{"compound": "Ge1 Li2 Pb1 S3 Se1", "space_group": "#9", "method": "HSE06", "energy measured from that of the Cm ordering with an unlike-pair fraction of 50% [meV per atom]": 0.574}
{"compound": "Sn2SSe3", "space_group": "C2/m", "system": "C2/m order with 39% unlike pairs", "method": "optB88-vdW", "remark": "doubtful: it includes the strain energy of another functional's geometry", "energy measured from that of the Cm ordering with an unlike-pair fraction of 50% [meV per atom]": -0.468}
{"compound": "As1 Ba1 Bi1 Mg2", "space_group": "#156", "method": "PBEsol", "energy measured from that of the Cm ordering with an unlike-pair fraction of 50% [meV per atom]": 0.012}
{"compound": "C3 Ge1 Si2", "space_group": "#8", "system": "Cm order with 33% unlike pairs", "method": "GAM", "remark": "doubtful: it includes the strain energy of another functional's geometry", "energy measured from that of the Cm ordering with an unlike-pair fraction of 50% [meV per atom]": 6.280}
{"compound": "Ag2 Cd1 Ge1 Se1 Te3", "space_group": "#39", "system": "Cm order with 42% unlike pairs", "method": "CAM-B3LYP", "remark": "doubtful: it includes the strain energy of another functional's geometry", "energy measured from that of the Cm ordering with an unlike-pair fraction of 50% [meV per atom]": 0.422}
{"compound": "Ag2 Cd1 Se1 Si1 Te3", "space_group": "#1", "system": "P1 order with 42% unlike pairs", "method": "LDA", "remark": "doubtful: it includes the strain energy of another functional's geometry", "energy measured from that of the Cm ordering with an unlike-pair fraction of 50% [meV per atom]": 2.360}
{"compound": "Ag2 Ge1 Hg1 Se1 Te3", "space_group": "#40", "method": "PBEsol", "energy measured from that of the Cm ordering with an unlike-pair fraction of 50% [meV per atom]": 5.751}
{"compound": "ordered SnSe0.25S0.75", "space_group": "#8", "system": "Cm order with 40% unlike pairs", "method": "HSE06", "remark": "doubtful: it includes the strain energy of another functional's geometry", "energy measured from that of the Cm ordering with an unlike-pair fraction of 50% [meV per atom]": -0.045}
{"compound": "Ga3Al5As8", "space_group": "P1", "method": "PBEsol", "energy measured from that of the Cm ordering with an unlike-pair fraction of 50% [meV per atom]": 0.225}
{"compound": "Ag2 Mg1 Se1 Sn1 Te3", "space_group": "#8", "method": "PBE0", "remark": "doubtful: it includes the strain energy of another functional's geometry", "energy measured from that of the Cm ordering with an unlike-pair fraction of 50% [meV per atom]": -0.425}
{"compound": "Co1 Ni3 Ti4", "space_group": "#2", "system": "P-1 order with 50% unlike pairs", "method": "HSE06", "remark": "doubtful: it includes the strain energy of another functional's geometry", "energy measured from that of the Cm ordering with an unlike-pair fraction of 50% [meV per atom]": -2.819}
{"compound": "As1 Li3 S1 Se3", "space_group": "#8", "method": "PBEsol", "remark": "doubtful: a label or description may not fit the structure that was computed", "energy measured from that of the Cm ordering with an unlike-pair fraction of 50% [meV per atom]": -0.003}